Calculated properties

Crystal  Space group  Case  Method  Remark  Minimum N–O interatomic distance in charge state +5 [angstrom]  off-center displacement of N (charge state +5) [angstrom]
rutile stannic oxide  P4_2/mnm  nitrogen at the oxygen position (NO)  DD-RSH-CAM  this charge state isn't settled  1.19  1.21